Crystal & Symmetry & Theory & Result \\
\hline
BaAgZnBi2 & I-4m2 & r2SCAN+rVV10 & average Ba Bader charge 1.28 e; average Ag Bader charge -0.18 e; average Zn Bader charge 0.20 e; average Bi Bader charge -0.65 e \\
InVBr2F & P4/mmm & r2SCAN+U & electron density-of-states effective mass 0.25 m_0; effective density of states in the conduction band at 300 K 3.1e+18 per cm³; gap to the next-higher conduction band in the same spin channel 1.12 eV; hole effective mass mp* 7.3 m_0; m*_DOS,h 18 m_0; effective density of states in the valence band at 300 K 1.9e+21 per cm³ \\
Ca4Cu5Si3 & Cm & DFT-r2SCAN & nearest-neighbour Cu–Si distance 2.42 Å; nearest-neighbour Ca–Cu distance 2.87 Å; nearest-neighbour Ca–Si distance 2.97 Å \\
Sr3RhO6 & C2/m & DFT-r2SCAN & heat of formation -2.1 eV/atom \\
VCr2Mn & I4/mmm & DFT-r2SCAN & V/N 13 A^3/atom \\
Ba2Pt4InBi3 & P-4m2 & r2SCAN+rVV10 & resistivity–mean free path product along the worst axis 49.2 ×10⁻¹⁶ Ω m² \\
TiTaB & Cmcm & DFT-r2SCAN & DOS(EF) 0.48 per eV per atom \\
Ba2Ni5Ge3 & Ibam & DFT-r2SCAN & DOS(EF) 0.66 per eV per atom \\
Nb2Ir2GaBi & I-42d & DFT-r2SCAN & CBM effective mass 0.33 m_0 \\
C4H6N2O7SSr & P-1 & DFT-HSE06 & computed Eg (direct) 4.44 eV; computed band gap with SOC 4.42 eV \\
La8Cu2Al & C2/m & DFT-r2SCAN & electric field gradient (EFG) Vzz at copper nuclei -3.29 ×10²¹ V/m²; Cu quadrupolar asymmetry parameter ηQ 0.60; magnitude of CQ(Cu) 17.5 MHz; highest Cu NQR frequency 9.28 MHz; electric field gradient (EFG) Vzz at aluminum nuclei -1.36 ×10²¹ V/m²; Al quadrupolar asymmetry parameter ηQ 0.49 \\
C16H12I2N4 & P21/c & DFT-HSE06 & computed Eg (direct) 2.23 eV; computed band gap with SOC 2.16 eV; computed direct band gap with SOC 2.18 eV \\
Zr2PN & P63/mmc & DFT-r2SCAN & Zr 4d PDOS per atom integrated over occupied states 2.8; DOS-weighted average of E − EF over occupied Zr 4d states -3.44 eV; P 3p PDOS per atom integrated over occupied states 3.8; DOS-weighted average of E − EF over occupied P 3p states -3.51 eV; N 2p PDOS per atom integrated over occupied states 4.1; DOS-weighted average of E − EF over occupied N 2p states -5.17 eV \\
Mg3Pt2Ge3 & Cmcm & DFT-r2SCAN & DOS(EF) 0.29 per eV per atom \\
Bi3AsO7 & C2221 & DFT-HSE06 & computed Eg 2.9 eV \\
KNa2BN2 & I4/mmm & DFT-HSE06 & computed Eg 3.1 eV \\